We ran MS0 on CuZnGa2 (Cmcm) and found that its calculated band gap is 0.00 eV.
We ran SevenNet-l3i5 (machine-learned potential) on La2Zr2Se7 (Fd-3m) and found that its lowest zone-center optical phonon frequency (negative if imaginary) is 19.49 1/cm.
When In5GaAl2N2P6 (Cm) (+2% strain along [001], no Poisson relaxation) is calculated with MACE-MPA-0 (machine-learned potential), the E_strain is 3.609 meV per atom and the tension-positive uniaxial stress is 2.654 GPa.
We ran PBEsol+U+SOC on NaGdRuH6 (F-43m) (remark: doubtful) and found that its harmonic mean of the directional hole effective masses is 5.763 m_e.